crystal, space group, system, method, remark, defect formation enthalpy ΔHf [eV]
MoCrC, P3m1, "neutral Cr interstitial, 27-atom cell, from the pure elements", LDA, doubtful: it includes the strain energy of another functional's geometry, 3.75
Na4O5U, #87, "neutral point defect V_{O} (5-fold site), 40-atom cell, from the pure elements", PBEsol, -, 5.13
Al5IrRh4, #123, "neutral point defect V_{Al} (site 2 of 3), 40-atom cell, from the pure elements", r²SCAN, -, 2.42
In3Al2P2As3, Imm2, "neutral As interstitial, 30-atom cell, from the pure elements", r²SCAN, -, 3.00
AgAl2Zr2, #127, "neutral point defect Ag_{Al}, 40-atom cell, from the pure elements", optB88-vdW, doubtful: it includes the strain energy of another functional's geometry, 1.26
LaCo2Zn5, Immm, "neutral Zn interstitial, 32-atom cell, from the pure elements", BEEF-vdW, doubtful: it includes the strain energy of another functional's geometry, 1.63
Pb3S2Se, #8, "neutral point defect V_{Se} (site 2 of 2), 36-atom cell, from the pure elements", HSE06, doubtful: it includes the strain energy of another functional's geometry, 2.41
InSb3SeTe5, #160, "neutral point defect Se_{Sb} (site 3 of 3), 40-atom cell, from the pure elements", rVV10, -, 0.96
TiCoAl5, P4/mmm, "neutral Ti vacancy, 28-atom cell, from the pure elements", r2SCAN-L, doubtful: it includes the strain energy of another functional's geometry, 1.53
RhRu5, #12, "neutral point defect V_{Ru} (site 5 of 5), 36-atom cell, Rh-rich", r²SCAN, -, 2.87
AgCu4Ti3, #25, "neutral point defect V_{Ti} (next to 8 Cu and 4 Ti), 32-atom cell, from the pure elements", PET-MAD-S 1.6 (machine-learned potential), -, 1.68
ScInAl, P-6m2, "neutral In-on-Sc antisite, 36-atom cell, from the pure elements", BLYP, doubtful: it includes the strain energy of another functional's geometry, 2.11
As3B2In2P, #8, "neutral point defect V_{As} (next to 2 B), 32-atom cell, from the pure elements", vdW-DF-cx, doubtful: it includes the strain energy of another functional's geometry, 0.81
Ti4InGeC2, P-6m2, "neutral In vacancy, 32-atom cell, from the pure elements", vdW-DF-C09, doubtful: it includes the strain energy of another functional's geometry, 2.70
AgCu2Zn3, P4/mmm, "neutral Ag-on-Zn antisite (14-fold site), 24-atom cell, from the pure elements", PBEsol, -, 0.47
Co3Pt2Cu3, Pmmm, "neutral Pt vacancy (next to 4 Co and 8 Cu), 32-atom cell, from the pure elements", PET-OMat-S (machine-learned potential), -, 1.83
ordered Ga0.25Al0.75N, #121, "neutral point defect V_{Al} (site 1 of 2), 40-atom cell, from the pure elements", r2SCAN+D3(BJ)-ATM, -, 9.59
Au11PtSr, #2, "neutral point defect H_{i}, 26-atom cell, from the pure elements", vdW-DF-cx, doubtful: it includes the strain energy of another functional's geometry, 0.33
Co3La7Y, #143, "neutral point defect V_{La} (site 2 of 3), 33-atom cell, from the pure elements", PBEsol, -, 1.38
AlGa4InSb6, #6, "neutral point defect V_{Ga} (site 3 of 4), 24-atom cell, from the pure elements", SevenNet-0 (machine-learned potential), -, 1.22
N2TaZr3, #63, "neutral point defect V_{N} (next to 1 Ta and 5 Zr), 24-atom cell, from the pure elements", PBEsol, -, 4.28
In4N3P, #6, "neutral point defect V_{N} (site 1 of 3), 32-atom cell, from the pure elements", MACE-MPA-0 (machine-learned potential), -, 0.83
Ge2SbTi5, #140, "neutral point defect Ge_{Ti} (11-fold site), 32-atom cell, from the pure elements", PET-OMAD-S (machine-learned potential), -, 1.70
CuRh2Sc4Zn, #166, "neutral point defect V_{Sc} (8-fold site), 32-atom cell, from the pure elements", SevenNet-l3i5 (machine-learned potential), -, 1.98
K2Li2O4Pb, #12, "neutral point defect Li_{i}, 27-atom cell, from the pure elements", HSE06, doubtful: it includes the strain energy of another functional's geometry, -0.11
CaZn2Al2, I4/mmm, "neutral Ca-on-Al antisite, 25-atom cell, from the pure elements", LDA, doubtful: it includes the strain energy of another functional's geometry, 1.08
BIr2NiSc, #123, "neutral point defect B_{Ni}, 30-atom cell, from the pure elements", r2SCAN+rVV10, doubtful: it includes the strain energy of another functional's geometry, 0.27
Ca2Pt4Sn3Zn, #115, "neutral point defect V_{Ca}, 30-atom cell, from the pure elements", r²SCAN, -, 3.18
CeNiB4, I4/mmm, "neutral B vacancy (4-fold site), 24-atom cell, from the pure elements", HSE06, doubtful: it includes the strain energy of another functional's geometry, 2.95
Co8Rh, #139, "neutral point defect V_{Co} (next to 10 Co and 2 Rh), 27-atom cell, Rh-rich", MACE-MPA-0 (machine-learned potential), -, 1.71
BFe6Si2, #157, "neutral point defect V_{Fe} (14-fold site), 27-atom cell, from the pure elements", mBEEF, doubtful: it includes the strain energy of another functional's geometry, 2.12
double perovskite Ba2EuNbO6, #87, "neutral point defect V_{O} (6-fold site), 30-atom cell, from the pure elements", PBEsol, -, 3.78